Calculated properties

DD-PBE0 on HSE06 geometries gives substitutional iron on the gallium site adjacent to substitutional germanium on the gallium site in gallium nitride (GaN) (charge 0, spin 2, about C1 symmetry, nucleus: N with 1 Ge at 1.83 Å, 2 Ga at 1.95 Å and 1 Fe at 2.10 Å, 2.1 Å from the atom with the most spin) an isotropic ¹⁴N hfcc of 2.98 MHz, a dipolar hyperfine coupling T of ¹⁴N (A∥ = A_iso + 2T) of 0.60 MHz, a ¹⁴N quadrupole coupling constant e²qQ/h of -1.75 MHz and a ∫(ρ↑ − ρ↓) dV over the atom's Voronoi cell of 0.053 electrons.

DD-PBE0 on HSE06 geometries predicts that substitutional tungsten on the aluminum site in aluminum nitride (AlN) (charge +1, spin 1, about C3v symmetry, nucleus: N with 4 Al at 1.86 to 1.90 Å, 4.23 Å from the atom with the most spin, mean of 6 alike) has an isotropic ¹⁴N hfcc of 0.51 MHz, a dipolar hyperfine coupling T of ¹⁴N (A∥ = A_iso + 2T) of 0.11 MHz, a ¹⁴N quadrupole coupling constant e²qQ/h of -0.09 MHz and a ∫(ρ↑ − ρ↓) dV over the atom's Voronoi cell of 0.002 electrons.

HSE06 gives B on N's site next to B on N's site in h-BN (P63/mmc) (at the measured lattice, charge -1, spin 1/2, about Cs symmetry, nucleus: N with 3 B at 1.44 to 1.45 Å, 3.61 Å from the atom with the most spin, mean of 2 alike) an isotropic ¹⁴N hfcc of 1.37 MHz, a dipolar hyperfine coupling T of ¹⁴N (A∥ = A_iso + 2T) of 0.44 MHz, a ¹⁴N quadrupole coupling constant e²qQ/h of -0.14 MHz, a nuclear quadrupole coupling asymmetry η of 0.20, a ∫(ρ↑ − ρ↓) dV over the atom's Voronoi cell of 0.009 electrons and an integrated s spin density inside the atomic PAW sphere of 0.001 electrons.

r2SCAN on HSE06 geometries predicts that substitutional rhenium on the silicon site in beta-silicon nitride (charge 0, spin 1/2, about Cs symmetry, nucleus: N with 2 Si at 1.69 to 1.71 Å and 1 Re at 1.92 Å, 1.92 Å from the atom with the most spin, mean of 2 alike) (remark: in a test radical the isotropic part was over 25% off the all-electron value) has an isotropic ¹⁴N hfcc of 3.42 MHz and a dipolar hyperfine coupling T of ¹⁴N (A∥ = A_iso + 2T) of 5.16 MHz.

DD-PBE0 on HSE06 geometries predicts that substitutional boron on the silicon site adjacent to substitutional boron on the silicon site in orthorhombic disilicon dinitride oxide (Si₂N₂O) (Cmc2₁) (charge -1, spin 1/2, about C1 symmetry, nucleus: N with 1 B at 1.59 Å and 2 Si at 1.71 to 1.73 Å, 2.64 Å from the atom with the most spin) has an isotropic ¹⁴N hfcc of 6.28 MHz, a dipolar hyperfine coupling T of ¹⁴N (A∥ = A_iso + 2T) of 1.62 MHz, a ¹⁴N quadrupole coupling constant e²qQ/h of -2.60 MHz and a ∫(ρ↑ − ρ↓) dV over the atom's Voronoi cell of 0.029 electrons.